{"compound": "La2CF", "space_group": "R-3m", "method": "LDA", "mean atomic volume [A^3/atom]": 18}
{"compound": "ordered Zr2CSe0.5S0.5", "space_group": "P-3m1", "system": "superlattice with 2/2 periodicity", "method": "LDA", "mean atomic volume [A^3/atom]": 15}
{"compound": "GeCAs2O", "space_group": "Cc", "method": "PBEsol", "directional harmonic mean hole mass ⟨1/mh*⟩⁻¹ [m0]": 0.448}
{"compound": "MoSe2", "system": "sheet, two layers, turned 180°, Se over Mo", "method": "r²SCAN", "ionization potential (IP) [eV]": 5.2}